Computed values

r2SCAN+rVV10 predicts that orthorhombic GeTe₂ (space group Ibam, no. 72) has a colour CIELAB (L*) of 64, a colour CIELAB (a*) of -1, a colour CIELAB (b*) of 0.00 and a colour CIELAB (C*) of 2.

DFT (r2SCAN) predicts that cubic Be₄OsSi (space group F-43m, no. 216) has a colour CIELAB (L*) of 72, a colour CIELAB (a*) of 5, a colour CIELAB (b*) of -1 and a colour CIELAB (C*) of 5.

DFT (r2SCAN) gives MnZn2 (space group I41/amd) a colour CIELAB (L*) of 83, a colour CIELAB (a*) of -1, a colour CIELAB (b*) of 4 and a colour CIELAB (C*) of 5.

DFT (r2SCAN) predicts that orthorhombic Ga₃PtRh (space group Immm, no. 71) has a colour CIELAB (L*) of 80, a colour CIELAB (a*) of 1, a colour CIELAB (b*) of 4 and a colour CIELAB (C*) of 5.